DFT results

Compound; Space group; Theory; Remark; Bulk modulus B_0 [GPa]
B4AlSb3As2; Imm2; PET-MAD-S 1.6 (machine-learned potential); -; 95
ordered Mg0.25Cd0.75Te0.5Se0.5; Cmm2; HSE06; -; 44
MgCdZnS3; Cm; PBEsol; -; 65
Co2Pd2Ni5; C2/m; PET-OMat-S (machine-learned potential); -; 181
Mn3FeNi2; P4/mmm; r²SCAN; doubtful: it relaxed to a cell whose proportions differ from the given one's by over 8%; 133
V3Rh2; I4/mmm; PBEsol; -; 222
Co4NiCu2; R-3m; PET-OMat-S (machine-learned potential); -; 177
Mg2CdY3Cu3; Amm2; r²SCAN; -; 68
Li3Tl2Br5; C2/m; PET-OMat-S (machine-learned potential); -; 16
BaAgCuSb2; P4/nmm; PBEsol; -; 66
NbMoCr2C2; P4mm; r²SCAN; -; 280
ordered InTa0.5Nb0.5N2; P-6m2; PET-OMAD-S (machine-learned potential); -; 254